Calculations on aluminum in place of silicon close to where SiO2 meets the polar surfaces of the 4H polytype of SiC (distance from interface 1 0.6 Å, within 4H-SiC, (0001) Si-face in contact with SiO2) with TASK (remark: one site in one model; the same calculation in HSE06 missed its lab check) yield an E_t − E_v (0/-1), 4H-SiC of 0.05 eV.